Simulation summary

Q: What does DD-RSH-CAM give for BaTiAs2O8 in P-3, no. 147?
A: The photon energy at which the absorption coefficient reaches 10 μm⁻¹ is 6.598 eV, the reflectance at 589 nm is 8.397 %, the real refractive index (589 nm) is 1.816, the extinction coefficient k at 589 nm is 0.000, the real refractive index (193 nm) is 2.349 and the extinction coefficient k at 193 nm is 0.046.

Task: estimate the MACE-MPA-0 (machine-learned potential) result for Pd6Ni2AuSn3 intermetallic in C2/m, no. 12.
Answer: volume 16.1 Å^3/atom